Calculated properties

| Compound | Symmetry | Case | Theory | Remark | Result |
|---|---|---|---|---|---|
| monoclinic C8H6Se2 | P21/c | - | r2SCAN+rVV10 | - | calculated Eg (direct) 2.594 eV |
| orthorhombic Br | Fmmm | - | HSE06+D3 | - | calculated Eg (direct) 1.802 eV |
| monoclinic Co2InNi2U | Pm | - | GGA-PBEsol | - | formation enthalpy -0.16 eV/atom |
| triclinic AlNaSe4Zn2 | P1 | - | DFT-LDA | - | calculated bandgap energy 1.04 eV |
| tetragonal FeMnV | P4/nmm | - | MACE-MPA-0 (machine-learned potential) | - | K0 185 GPa |
| monoclinic C4TaTiV2 | P2/m | - | PET-OMat-S (machine-learned potential) | - | lowest Γ-point phonon frequency excluding acoustic modes (imaginary reported as negative) 127.7 cm-1 |
| trigonal Ge5PbSn6 | P3m1 | - | PET-MAD-S 1.6 (machine-learned potential) | - | elastic stiffness constant C44 18.51 GPa; Voigt-Reuss-Hill Poisson ratio ν_VRH 0.302; longitudinal sound speed in the polycrystalline material 3.594 km/s; transverse sound velocity vt of the polycrystalline aggregate 1.915 km/s; θD^el 203.2 K |
| monoclinic HfPtSe8Sn2 | P2/m | - | vdW-DF2 | - | lowest Γ-point phonon frequency excluding acoustic modes (imaginary reported as negative) -25.79 cm-1 |
| hexagonal AgBiCa | P63mc | pressurized to 6 GPa | GGA-PBEsol | - | calculated bandgap energy 0.00 eV |
| hexagonal AlHfZr | P63/mmc | - | r²SCAN | - | K0 113 GPa |
| trigonal Mo3S2Te6Ti | P3m1 | pressurized to 1.5 GPa | r2SCAN+rVV10 | - | length of lattice vector a 3.455 Å; cell length c 26.84 Å; density ρ 6.973 g/cm3; average nearest-neighbour interatomic distance 2.630 Å; shortest center-to-vertex distance in the Te coordination polyhedron 2.701 Å; d_max from Te to its first coordination shell 2.730 Å |
| PbCl2-type CdF2 | - | keeping the CaF2 lattice | r²SCAN | - | average nearest-neighbour interatomic distance 2.296 Å; mean distance d_avg of the 7 nearest atoms from the Cd site 2.338 Å |
| A15-type GeV3 | - | [001]–[110] shear strain: +3.38% | r²SCAN | - | density of states within about 0.2 eV of the Fermi energy 1.365 states/eV per atom; E_strain 2.113 meV/atom; shear stress 1.780 GPa |
| monoclinic Al2Co4GeSi3 | Cm | pressurized to 10 GPa | optPBE-vdW | - | density of states within about 0.2 eV of the Fermi energy 0.293 states/eV per atom |
| tetragonal BRh4Sc2Zn2 | I4/mmm | - | MACE-MPA-0 (machine-learned potential) | - | formation enthalpy -0.73 eV/atom |
| orthorhombic Ga6La3ScTi5 | F222 | - | MACE-MPA-0 (machine-learned potential) | - | lowest Γ-point phonon frequency excluding acoustic modes (imaginary reported as negative) 17.44 cm-1 |
| cubic BaCsP | F-43m | - | BLYP | - | average volume per atom 45.3 A^3/atom |
| rhombohedral BaPbRhSr | R3m | - | PET-OMat-S (machine-learned potential) | - | elastic stiffness constant C44 16.06 GPa; Voigt-Reuss-Hill Poisson ratio ν_VRH 0.372 |
| tetragonal FMgPSr | P4/nmm | - | DFT-LDA | - | calculated Eg (direct) 1.631 eV |
| tetragonal C4MnN6 | P42/mnm | - | PBEsol+SOC | not the ground state | magnetization M 0.45 μB/atom |
| tetragonal NbO6ScSr2 | P4/mbm | - | GGA-PBEsol | - | average volume per atom 13.0 A^3/atom |
| monoclinic C26H12Cl4GaTe14 | P21/m | - | r2SCAN+D3(BJ) | - | average distance from the Te site to the atoms in its nearest-neighbour shell 2.090 Å |
| A15 Mo3Al | Pm-3n | +2% uniaxial strain along [111] | r²SCAN | - | average volume per atom 15.3 A^3/atom |
| monoclinic Cd4Ge3La4Si | C2 | - | DFT-LDA | - | density of states within about 0.4 eV of the Fermi energy 0.559 states/eV per atom |